Calculated properties

Ti2MoN3 (P4/mmm) was studied in r2SCAN+rVV10 (remark: doubtful: it includes the strain energy of another functional's geometry), where its energy of mixing from MoN and TiN in the Pm-3m structure equals -23.24 meV/atom.
Within TM, Mo5TiN6 (I4/mmm) (remark: doubtful: it includes the strain energy of another functional's geometry) is found to have an energy of mixing from MoN and TiN in the Pm-3m structure of -32.94 meV/atom.